GaBAsSb in R3m, #160, +2.4% equibiaxial strain in (0001) by DFT (PBEsol) => c$_{33}$ 175.3 GPa, c$_{44}$ 48.71 GPa, ΔE vs. the undeformed cell 12.83 meV atom⁻¹, average in-plane stress (σ$_{xx}$ + σ$_{yy}$)/2 (tensile > 0) 4.263 GPa, Hill-averaged Poisson ratio 0.187, v$_{L}$ (polycrystal) 5.109 km s⁻¹